With r2SCAN+rVV10, we obtain for oxygen vacancy near the a-SiO₂/a-InGaZnO₄ interface (1.6 Å into the amorphous SiO2 from interface 1, total charge 0, reaction: the O vacancy + H2 → 2 H on its cations) (remark: one path at one site in one model; the bonds that change differ from those named; may include a change elsewhere in the stack; not checked against measurements) a forward activation energy of 1.63 eV, a back-reaction barrier, Eb,rev of 2.05 eV and a reaction energy ΔEr (EFS − EIS) of -0.42 eV.

With HISS, we obtain for a Si dangling bond (backed by one Ge, one O and one Si) near the interface of HfO2/SiO2 on Si0.5Ge0.5(001) strained to Si (0.7 Å into the Si0.5Ge0.5 from interface 1, the upper (001) face of Si0.5Ge0.5 against SiO2, total charge 0, reaction: Si• + HF → Si-F + H) (remark: one path at one site in one model; the released atom ends up bonded, not free; an end point may not be fully relaxed; not checked against measurements) a forward activation energy of 1.22 eV, a back-reaction barrier, Eb,rev of 1.90 eV and a reaction energy ΔEr (EFS − EIS) of -0.68 eV.

Calculations on a Si dangling bond (backed by two Si and one Ge) near the interface of nitrided SiO2 on Si0.75Ge0.25(110) strained to Si (0.6 Å into the Si0.75Ge0.25 from interface 1, total charge 0, reaction: Si• + H2 → Si-H + H) with DFT (r2SCAN) (remark: one path at one site in one model; the released atom ends up bonded, not free; the same calculation in HSE06 missed its lab check) yield a forward activation energy of 0.97 eV, a back-reaction barrier, Eb,rev of 0.69 eV and a reaction energy ΔEr (EFS − EIS) of 0.28 eV.

With hybrid DFT (HSE06), we obtain for oxygen vacancy near the a-Al₂O₃/a-InGaZn₄O₇ interface (1.3 Å into the amorphous Al2O3 from interface 2, total charge +2, reaction: H in the O vacancy + H on a nearby anion → the vacancy + H2) (remark: one path at one site in one model; may include a change elsewhere in the stack; the reactants have a lower arrangement; not checked against measurements) a forward activation energy of 0.47 eV and a reaction energy ΔEr (EFS − EIS) of -0.56 eV.

Calculations on an O vacancy near the interface of amorphous Al2O3 on amorphous InGaZnO4 (6.4 Å into the amorphous InGaZnO4 from interface 1, total charge 0, reaction: the O vacancy + H2 → 2 H on its cations) with HISS (remark: one path at one site in one model; an end point may not be fully relaxed; more than one step, with one saddle converged; not checked against measurements) yield a forward activation energy of 1.72 eV and a back-reaction barrier, Eb,rev of 1.33 eV.

Calculations on a regular Si-N bond near the interface of nitrided SiO2 on 4H-SiC(11-20) (0.8 Å into the 4H-SiC from interface 1, total charge 0, reaction: Si-N + H2 → Si-H + H-N) with RPBE (remark: one path at one site in one model; not checked against measurements) yield a forward activation energy of 2.08 eV, a back-reaction barrier, Eb,rev of 0.76 eV and a reaction energy ΔEr (EFS − EIS) of 1.31 eV.

With hybrid DFT (HSE06), we obtain for oxygen vacancy near the a-HfO₂/a-In₃GaZn₂O₈ interface (2.9 Å into the amorphous In3GaZn2O8 from interface 1, total charge +1, reaction: H in the O vacancy → the vacancy + H on a nearby anion) (remark: one path at one site in one model; not checked against measurements) a forward activation energy of 1.19 eV.

Calculations on a near-interface Ga dangling bond backed by three N, Si₃N₄ on GaN(11̄00) (0.7 Å into the GaN from interface 1, total charge 0, reaction: Ga• + H2 → Ga-H + H) with hybrid DFT (HSE06) (remark: one path at one site in one model; a doubtful saddle; no saddle lies above both ends; not checked against measurements) yield a forward activation energy of 1.14 eV.

Calculations on host Ga-O bond close to the interface of an amorphous HfO₂ film on amorphous InGaZn₄O₇ (2.1 Å into the amorphous InGaZn4O7 from interface 1, total charge 0, reaction: Ga-O + H2 → Ga-H + H-O) with r2SCAN+rVV10 (remark: one path at one site in one model; not checked against measurements) yield a forward activation energy of 0.25 eV.

Calculations on a Si dangling bond (backed by three Si, a centre of the Pb family) near the interface of SiO₂ on (001)-oriented Si (structure model 2) (1.1 Å into the Si from interface 1, total charge 0, reaction: Si-H → H in one of that atom's back bonds) with hybrid DFT (HSE06) (remark: one path at one site in one model; this method missed its lab check) yield a forward activation energy of 1.69 eV, a back-reaction barrier, Eb,rev of 0.22 eV and a reaction energy ΔEr (EFS − EIS) of 1.47 eV.

Calculations on a threefold-coordinated Si atom with one dangling bond and three Si neighbours, near the interface between HfSiO₄ and Si(001) (0.6 Å into the Si from interface 1, the upper (001) face of Si against HfSiO4, total charge 0, reaction: Si-H → bare Si + H in a nearby bond) with DFT (r2SCAN) (remark: one path at one site in one model; the same calculation in HSE06 missed its lab check) yield a forward activation energy of 2.43 eV, a back-reaction barrier, Eb,rev of 0.94 eV and a reaction energy ΔEr (EFS − EIS) of 1.48 eV.

Calculations on a Ga dangling bond with two As and one O back-bond near the Al₂O₃/Ga-terminated GaAs(001) interface (0.5 Å into the GaAs from interface 2, the lower cation-terminated (001) face of GaAs against Al2O3, total charge 0, reaction: Ga-H → bare Ga + H on a nearby anion) with RPBE (remark: one path at one site in one model; not checked against measurements) yield a forward activation energy of 1.37 eV, a back-reaction barrier, Eb,rev of 0.17 eV and a reaction energy ΔEr (EFS − EIS) of 1.20 eV.

With hybrid DFT (HSE06), we obtain for an As dangling bond (backed by one As, one Ga and one In) near the interface of Al2O3 on As-terminated In0.5Ga0.5As(001) (1.4 Å into the In0.5Ga0.5As from interface 2, the lower As-terminated (001) face of In0.5Ga0.5As against Al2O3, total charge -1, reaction: As-H + H in a bond of the channel → bare As + H2) (remark: one path at one site in one model; the bonds that change differ from those named; not checked against measurements) a forward activation energy of 1.36 eV, a back-reaction barrier, Eb,rev of 1.27 eV and a reaction energy ΔEr (EFS − EIS) of 0.09 eV.

Calculations on host Ga-O bond close to the interface of an amorphous Al₂O₃ film on amorphous In₃GaZn₂O₈ (0.4 Å into the amorphous Al2O3 from interface 1, total charge 0, reaction: Ga-O + HF → Ga-F + H-O) with HISS (remark: one path at one site in one model; an end point may not be fully relaxed; not checked against measurements) yield a forward activation energy of 0.17 eV, a back-reaction barrier, Eb,rev of 0.17 eV and a reaction energy ΔEr (EFS − EIS) of 0.00 eV.

With RPBE, we obtain for host Si-O bond close to the interface of an amorphous HfO₂ film on amorphous SiO₂ (1.3 Å into the amorphous SiO2 from interface 1, total charge 0, reaction: Si-O + H2 → Si-H + H-O) (remark: one path at one site in one model; not checked against measurements) a forward activation energy of 3.86 eV.

With DFT (r2SCAN), we obtain for host Ga-O bond close to the interface of an amorphous Al₂O₃ film on amorphous InGa₃Zn₂O₈ (0.9 Å into the amorphous InGa3Zn2O8 from interface 2, total charge 0, reaction: Ga-O + H2 → Ga-H + H-O) (remark: one path at one site in one model; not checked against measurements) a forward activation energy of 0.96 eV, a back-reaction barrier, Eb,rev of 0.29 eV and a reaction energy ΔEr (EFS − EIS) of 0.67 eV.